Calculated properties

We ran r²SCAN+U+rVV10 on CuGeO$_3$ (C2/m) and found that its max. atomic moment is 0.74 Bohr magnetons and its energy change from FM to the most stable non-FM ordering is -11.6 meV per magnetic atom. When NiSc2RuTe2 (I-42d) is calculated with r²SCAN+rVV10, the incompressibility is 119 GPa. We ran r2SCAN meta-GGA on N$_5$Zr$_4$ (R$\bar{3}$m) and found that its volume is 12.3 Å³/atom. When the (10$\bar{1}$1) face of CsTe$_2$Zr (R$\bar{3}$m) is calculated with r²SCAN+rVV10, the surface formation energy is 0.41 J/m². When GaSc$_2$Zr (P4/mmm) is calculated with r2SCAN meta-GGA (remark: the magnetic order is undecided), the max. atomic moment is 0.71 Bohr magnetons, the J$_s$ is 0.30 T, the absolute value of the spin polarization at E$_F$ is 6 % and the energy change from FM to the most stable non-FM ordering is 2 meV per magnetic atom. We ran RPBE on Ni$_4$ScSn (F$\bar{4}$3m) (compare: elements) and found that its GGA-RPBE energy gap is 0.00 eV. We ran r²SCAN, with faces that a learned potential relaxed and DFT didn't on As$_4$Ga$_2$SiZn (I$\bar{4}$2m) and found that its E$_f$ (5 nm NP, from slabs relaxed by MLIP, not DFT) is -0.201 eV atom⁻¹. We ran r2SCAN meta-GGA on the (001) face of Au$_2$Bi$_4$O$_9$ (P$\bar{4}$2$_1$c) and found that its surface formation energy is 0.37 J/m². We ran r2SCAN meta-GGA on CdIn$_4$Li$_4$S$_6$Se$_4$Zn (P2$_1$/m) and found that its calculated density is 4.03 g cm⁻³, its decomposition energy (negative if stable) is 40 meV/atom and its cohesion energy is 3.33 eV atom⁻¹. When Nd$_4$O$_7$S$_3$Si$_2$ (I4$_1$/amd) (face: (0 0 1)) is calculated with r²SCAN, with faces that a learned potential relaxed and DFT didn't, the E$_f$ (5 nm NP, from slabs relaxed by MLIP, not DFT) is -3.000 eV atom⁻¹. We ran r2SCAN meta-GGA on C$_2$HfTa (Fd$\bar{3}$m) and found that its volume is 11.7 Å³/atom. We ran r2SCAN meta-GGA on the (100) face of Se$_2$Zr (I4$_1$/amd) and found that its surface formation energy is 0.30 J/m². When NbO$_6$PtY (P$\bar{3}$1c) is calculated with r2SCAN meta-GGA, the net magnetization is 0.00 μ_B/atom. We ran r²SCAN+rVV10 on InSCl (R3m) and found that its formation energy per atom is -1.07 eV atom⁻¹. We ran HSE06 hybrid DFT on BLiS$_4$Zn$_2$ (Pna2$_1$) and found that its volume is 17.3 Å³/atom. When CuGe$_2$Ir (Pmc2$_1$) is calculated with r2SCAN meta-GGA, the calculated band gap E$_g$ is 0.00 eV. We ran HSE06 hybrid DFT on CuInS$_4$Si (I$\bar{4}$) and found that its calculated band gap E$_g$ is 2.87 eV. When Cu$_2$La$_2$Ni (C2/m) is calculated with r2SCAN meta-GGA, the calculated density is 7.03 g cm⁻³, the decomposition energy (negative if stable) is 7 meV/atom, the cohesion energy is 4.28 eV atom⁻¹ and the density of states at the Fermi level is 0.55 per eV per atom. We ran r2SCAN meta-GGA on CaHfO$_6$Sr$_3$ (R$\bar{3}$c) and found that its volume is 15.2 Å³/atom. When Co$_4$Fe$_2$GaGe$_2$Ti$_3$ (P3m1) is calculated with r2SCAN meta-GGA, the shear modulus of elasticity is 108 GPa and the modulus of elasticity is 271 GPa. We ran r2SCAN meta-GGA on NiAgCd2 (Fm-3m) and found that its net magnetization is 0.00 μ_B/atom. When AgMg6AlSn8(BO3)16 (R-3) is calculated with r2SCAN meta-GGA, the formation energy per atom is -2.43 eV atom⁻¹. We ran r2SCAN meta-GGA on Ra3AcHf2Zr2O12 (Pn-3m) and found that its volume is 15.0 Å³/atom. We ran r²SCAN+U on O$_2$V (Cmcm) and found that its max. atomic moment is 1.47 Bohr magnetons, its J$_s$ is 0.00 T and its energy change from FM to the most stable non-FM ordering is -9 meV per magnetic atom.